First-principles data

At the HISS level, Nb on Hf's site next to Si on Hf's site in monoclinic HfO2 in P21/c (net spin 1 μB at charge +2 and 0 μB at charge +1) (remark: the same atoms are lower as another defect; such values missed their lab check) shows an emission FWHM at 0 K for electron capture in charge state +2 of 0.60 eV. At the HISS level, the (Fe_{Ga} + V_{N}) complex in wurtzite gallium(III) nitride (spin magnetic moments of 4 and 3 μB in charge states 0 and -1, respectively) (remark: such values missed their lab check) shows a luminescence band width at 0 K for capture of a hole by the defect with charge -1 of 0.44 eV. At the DD-r²SCAN level, Tc_{C} in cubic diamond (carbon) (spin magnetic moments of 2 and 1 μB in charge states +1 and 0, respectively) (remark: such values missed their lab check) shows an emission FWHM at 0 K for electron capture in charge state +1 of 0.15 eV and a luminescence band width at 0 K for capture of a hole by the defect with charge 0 of 0.15 eV. At the DFT-r2SCAN level, N_{i} in α-aluminium oxide (net spin moment: 1 μB for charge 0, 0 μB for charge -1, metastable defect configuration for charge -1) (remark: such values missed their lab check) shows an emission FWHM at 0 K for electron capture in charge state 0 of 0.79 eV and a luminescence band width at 0 K for capture of a hole by the defect with charge -1 of 0.76 eV. At the HISS level, C_{i} in monoclinic zirconium oxide in P21/c (net spin moment: 1 μB for charge -1, 0 μB for charge -2, metastable defect configuration for charge -2) (remark: one charge is never the lowest (negative U); the host also self-traps holes; such values missed their lab check) shows a luminescence band width at 0 K for capture of a hole by the defect with charge -2 of 0.59 eV. According to HISS, vanadium (V, which isn't a vacancy) on Si's site in 3C-SiC in F-43m (net spin 0 μB at charge +1 and 1 μB at charge 0) (remark: such values missed their lab check) has an emission FWHM at 0 K for electron capture in charge state +1 of 0.45 eV and a luminescence band width at 0 K for capture of a hole by the defect with charge 0 of 0.43 eV. At the DD-r²SCAN level, the (Au_{Si} + N_{Si}) complex in diamond cubic elemental silicon (spin magnetic moments of 1 and 2 μB in charge states +1 and 0, respectively) (remark: the spin is unsure; such values missed their lab check) shows an emission FWHM at 0 K for electron capture in charge state +1 of 0.11 eV.